First-principles data

Calculations on an Os_i center in silicon (charge +1, spin 1/2, about D2d symmetry, nucleus: Si with 4 Si at 2.36 to 2.40 Å and 1 Os at 2.71 Å, 2.71 Å from the atom with the most spin, mean of 4 alike) with PBEsol on HSE06 geometries (remark: sensitive to the k-mesh) yield a net spin on the atom (in its Voronoi cell) of 0.008 electrons.